Simulation summary

Task: estimate the LDA+U result for Pd<sub>2</sub>PbO<sub>3</sub> (Cmmm).
Answer: density of electronic states g(E) within roughly 0.2 eV on either side of the Fermi level 0.676 states/eV per atom

Q: What does DFT (PBE) give for CoRuMoW (Pmmm) (on the lattice of NbMoRuCo)?
A: The density of electronic states g(E) within roughly 0.2 eV on either side of the Fermi level is 0.850 states/eV per atom, the average electron speed at the Fermi level is 4.973 10⁵ m/s and the largest atomic spin magnetic moment is 0.001 μ_B.

Task: estimate the r²SCAN+rVV10 result for PbGe (F-43m) (+0.8% uniaxial strain along [111]).
Answer: density of electronic states g(E) within roughly 0.2 eV on either side of the Fermi level 0.141 states/eV per atom, E<sub>strain</sub> 0.459 meV per atom and axial stress under uniaxial loading (tensile positive) 0.593 GPa

Task: estimate the vdW-DF-C09 result for InPN<sub>2</sub> (P3m1).
Answer: density of electronic states g(E) within roughly 0.2 eV on either side of the Fermi level 0.212 states/eV per atom and average electron speed at the Fermi level 4.834 10⁵ m/s

Q: What does LAK give for CoFeO<sub>2</sub> (P4/mmm) (+1.5% biaxial strain in the (001) plane) (remark: not the ground state)?
A: The density of electronic states g(E) within roughly 0.2 eV on either side of the Fermi level is 0.803 states/eV per atom, the average electron speed at the Fermi level is 1.241 10⁵ m/s, the spin polarization near E<sub>F</sub> is -100 % and the largest atomic spin magnetic moment is 3.847 μ_B.

Task: estimate the DFT (PBEsol) result for BiTiCa<sub>2</sub>O<sub>6</sub> (Fm-3m) (on the lattice of Sr2TiBiO6).
Answer: density of electronic states g(E) within roughly 0.2 eV on either side of the Fermi level 0.197 states/eV per atom

Task: estimate the rVV10 result for GeTi<sub>3</sub>C<sub>3</sub>Sn (P3m1) (on the lattice of GeNb3C3Sn).
Answer: density of electronic states g(E) within roughly 0.2 eV on either side of the Fermi level 0.412 states/eV per atom

Task: estimate the BLYP result for A15 SnV<sub>3</sub> (+1.5% biaxial strain in the (001) plane, other dimensions held).
Answer: density of electronic states g(E) within roughly 0.2 eV on either side of the Fermi level 1.514 states/eV per atom

Q: What does WC give for HgPbCs<sub>2</sub>Br<sub>6</sub> (P4/mmm)?
A: The density of electronic states g(E) within roughly 0.2 eV on either side of the Fermi level is 0.025 states/eV per atom.

Q: What does DFT (PBEsol) give for SnCdCu<sub>2</sub>O<sub>4</sub> (P-3m1) (+1.2% biaxial strain in the (0001) plane) (remark: doubtful)?
A: The density of electronic states g(E) within roughly 0.2 eV on either side of the Fermi level is 0.431 states/eV per atom.

Task: estimate the LDA (VWN) result for W<sub>2</sub>SbP<sub>2</sub> (P6<sub>3</sub>/mmc).
Answer: density of electronic states g(E) within roughly 0.2 eV on either side of the Fermi level 0.690 states/eV per atom

Task: estimate the DFT-LDA result for BiMn (P6<sub>3</sub>/mmc) (remark: doubtful).
Answer: density of electronic states g(E) within roughly 0.2 eV on either side of the Fermi level 0.784 states/eV per atom

Q: What does DFT (PBE) give for InAlTe2 (R-3m)?
A: The density of electronic states g(E) within roughly 0.2 eV on either side of the Fermi level is 0.181 states/eV per atom and the average electron speed at the Fermi level is 6.860 10⁵ m/s.

Task: estimate the DFT (PBEsol) result for CdSiPSb (R3m).
Answer: density of electronic states g(E) within roughly 0.2 eV on either side of the Fermi level 0.575 states/eV per atom and average electron speed at the Fermi level 3.847 10⁵ m/s

Task: estimate the rSCAN result for Ba<sub>2</sub>N (R-3m) (at 2 GPa).
Answer: density of electronic states g(E) within roughly 0.2 eV on either side of the Fermi level 0.592 states/eV per atom and average electron speed at the Fermi level 2.914 10⁵ m/s

Task: estimate the DFT (PBE) result for a 2D slab of ordered NbSe<sub>1.5</sub>Te<sub>0.5</sub>.
Answer: density of electronic states g(E) within roughly 0.2 eV on either side of the Fermi level 0.870 states/eV per atom

Task: estimate the DFT-LDA result for ε-TaN (P-62m).
Answer: density of electronic states g(E) within roughly 0.2 eV on either side of the Fermi level 0.101 states/eV per atom

Task: estimate the r²SCAN+D3(BJ)-ATM result for VNCl (Cmmm) (at 6 GPa).
Answer: density of electronic states g(E) within roughly 0.2 eV on either side of the Fermi level 0.200 states/eV per atom, spin polarization near E<sub>F</sub> 50.48 % and largest atomic spin magnetic moment 0.931 μ_B

Q: What does GFN1-xTB (tight binding) give for ZrWS<sub>4</sub> (P-6m2) (remark: doubtful: it relaxed to a cell whose proportions differ from the given one's by over 8%)?
A: The density of electronic states g(E) within roughly 0.2 eV on either side of the Fermi level is 0.184 states/eV per atom, the Voigt–Reuss–Hill shear modulus is 24.31 GPa, the polycrystalline Young's modulus (Hill) is 64.01 GPa, the elastic constant C<sub>11</sub> is 148.5 GPa, the elastic constant C<sub>12</sub> is 57.89 GPa and the elastic constant C<sub>13</sub> is 18.31 GPa.

Q: What does DFT (PBEsol) give for SnPbBa<sub>2</sub>O<sub>6</sub> (P4/mmm) (-2.25% biaxial strain in the (001) plane)?
A: The density of electronic states g(E) within roughly 0.2 eV on either side of the Fermi level is 0.024 states/eV per atom and the average in-plane normal stress (+ tensile, − compressive) is -7.217 GPa.

Task: estimate the rSCAN result for MoCr<sub>2</sub>ZrN<sub>4</sub> (P3m1) (remark: not the ground state).
Answer: density of electronic states g(E) within roughly 0.2 eV on either side of the Fermi level 0.370 states/eV per atom, spin polarization near E<sub>F</sub> 14.17 % and largest atomic spin magnetic moment 2.758 μ_B

Task: estimate the DFT-LDA result for MnP-type PdSi (Pnma).
Answer: density of electronic states g(E) within roughly 0.2 eV on either side of the Fermi level 0.273 states/eV per atom

Task: estimate the DFT (PBEsol) result for Sn<sub>3</sub>Al<sub>2</sub>Cd<sub>3</sub>C<sub>2</sub> (P-6m2) (at 3 GPa).
Answer: density of electronic states g(E) within roughly 0.2 eV on either side of the Fermi level 0.387 states/eV per atom

Q: What does DFT (PBEsol) give for SnTaSr<sub>2</sub>O<sub>6</sub> (Fm-3m)?
A: The density of electronic states g(E) within roughly 0.2 eV on either side of the Fermi level is 0.199 states/eV per atom.

Q: What does r²SCAN+D3(BJ) give for Zr<sub>3</sub>STe<sub>5</sub> (P3m1)?
A: The density of electronic states g(E) within roughly 0.2 eV on either side of the Fermi level is 0.172 states/eV per atom.

Task: estimate the DFT (PBE) result for Na2AgSn (P63/mmc) (+1.5% uniaxial strain along [0001]).
Answer: density of electronic states g(E) within roughly 0.2 eV on either side of the Fermi level 0.545 states/eV per atom, E<sub>strain</sub> 0.308 meV per atom and axial stress under uniaxial loading (tensile positive) 0.369 GPa

Q: What does DFT (PBE) give for Rh<sub>2</sub>YSi<sub>2</sub> (I4/mmm)?
A: The density of electronic states g(E) within roughly 0.2 eV on either side of the Fermi level is 0.462 states/eV per atom.

Task: estimate the r2SCAN meta-GGA result for In2NAs (P3m1) (-1% biaxial strain in the (0001) plane).
Answer: density of electronic states g(E) within roughly 0.2 eV on either side of the Fermi level 0.177 states/eV per atom

Q: What does DFT (PBEsol) give for OsTl<sub>2</sub>Br<sub>6</sub> (Fm-3m)?
A: The density of electronic states g(E) within roughly 0.2 eV on either side of the Fermi level is 0.495 states/eV per atom, the spin polarization near E<sub>F</sub> is -90.88 % and the largest atomic spin magnetic moment is 1.107 μ_B.

Q: What does TPSS give for NbHf<sub>2</sub>CN<sub>2</sub> (P-3m1)?
A: The density of electronic states g(E) within roughly 0.2 eV on either side of the Fermi level is 0.305 states/eV per atom.

Task: estimate the DFT-LDA result for Pd<sub>2</sub>RhIr (C2/m) (-3% uniaxial strain along [001], other dimensions held).
Answer: density of electronic states g(E) within roughly 0.2 eV on either side of the Fermi level 1.396 states/eV per atom and average electron speed at the Fermi level 3.532 10⁵ m/s

Task: estimate the optB88-vdW result for NbYCS (R3m) (on the lattice of ScNbCS).
Answer: density of electronic states g(E) within roughly 0.2 eV on either side of the Fermi level 0.273 states/eV per atom and average electron speed at the Fermi level 3.759 10⁵ m/s